Computed values

PBE0-D3(BJ)/SMD//B3LYP-D4 gives the reaction Si(OH)₃-OAl(OH)₂(H₂O) + H2O (aqueous Si–O cleavage, Al silicate cluster model) (alt. to lowest path found, associative mechanism, pure H₂O, 3 additional explicit H₂O) (remark: this method missed its lab check; the metal has fewer neighbors than in many solids, so may react far more easily than its film; the metal may hold too few waters; forms with a further bridge, which can be much lower, were left out) a maximum Gibbs energy rise from the reactants or any minimum to a later transition state at 25 °C of 85.9 kJ/mol.
optB88-vdW//r²SCAN+rVV10 predicts that HfCl4 adsorbed on amorphous Si₃N₄ with surface densities of 4.3 NH₂ and 4.3 NH per nm² (cell footprint 1.16 nm²) (remark: not checked against measurements; one patch of a glass that a learned potential made; the slab has a lower form) has a molecular ΔE_ads (negative for binding) of -2.03 eV.
HSE06 on r²SCAN+rVV10 geometries predicts that a free-standing (001) slab of polar orthorhombic (Pca21) ZrO₂ with 6 cation layers (polar axis [001], substitutions of 2 F for one O, 2 per side per 27 Å², surfaces named by the polarization before relaxation) (remark: not checked against measurements; the film left that phase as it relaxed, and what it became depends on the search) has a surface excess energy per unit area, averaged over the top and bottom surfaces and referenced to the crystal and free HF and H₂O at 0 K of -1.547 J m-2, an excess energy over the bulk monoclinic (P21/c) polymorph and free HF and H₂O molecules at 0 K of -366.8 meV per cation and an E_vac(P+ face) − E_vac(P− face) of 0.00 eV.
PBEsol on HSE06 geometries predicts that the model's 7 O atoms bonded to two In and one Ga in the amorphous In3GaZn2O8 in a stack of a-HfO₂-coated a-In₃GaZn₂O₈ (remark: atoms' shifts narrowly missed their lab check; one small model of the interface) has a site-averaged O 1s XPS binding energy shift from the mean peak position inside the amorphous In₃GaZn₂O₈ (initial-state approximation) of -0.01 eV, a lowest initial-state shift ΔE_B of the O 1s level relative to its mean in the interior of the amorphous In₃GaZn₂O₈ of -0.43 eV and a maximum initial-state O 1s core-level shift relative to the mean line inside the amorphous In₃GaZn₂O₈ of 0.20 eV.
LAK on r²SCAN geometries gives an O atom (bonded to 1 In and 2 Zn; 3.00 Å from the defect) at interstitial H (charge -1; as a hydroxyl; nearest metals Ga at 2.3 Å, Ga at 2.4 Å, Zn at 2.6 Å, Zn at 2.6 Å and Zn at 2.6 Å) in amorphous In-Ga-Zn oxide (In:Ga:Zn = 2:1:1) (remark: such values missed their lab check; a learned potential made the glass; it may ionize in a larger cell; metals trap two of the electrons, and in HSE06 such forms are almost never as stable as charge +1) a ¹⁷O NMR quadrupolar coupling parameter C_Q of 2.63 MHz.
rev-vdW-DF2//r²SCAN+rVV10 predicts that the reaction HfCp(NMe2)3 → C11H22HfN3* + H* (by C-H scission; HfCp(NMe2)3 = (cyclopentadienyl)tris(dimethylamido)hafnium) at a full inhibitor layer of butanethiol (bound by BuSH → C4H9* + S* + ½ H2; 2.7 per nm²), less one molecule per cell, on bare W(110) (1.48 nm² cell) (remark: not checked against measurements) has a ΔE_rxn (separated reactants → adsorbed products) of -1.71 eV.
r2SCAN predicts that the Σ77 (645)[11-2] symmetric tilt grain boundary in CsCl-type NiAl (remark: not checked against measurements; a lower structure may exist; the cut leaves faces that lie above the crystal's plain ones; may depend on the cell's size) has a work of separation, W_sep of 3.60 J m-2.
PBEsol predicts that the band of the Al-O stretch of O bonded to Al and Mo (mixed with the Mo-O stretch of O bonded to Al and Mo; motion of the slab's own bonds; one mode per cell) at the reacting site after the step MoO2Cl2 → MoO2Cl* + Cl* on bare AlN(10-10) (cell covering 0.9 square nanometres) (remark: the product may have lower forms) has a harmonic normal-mode frequency of 651 cm⁻¹.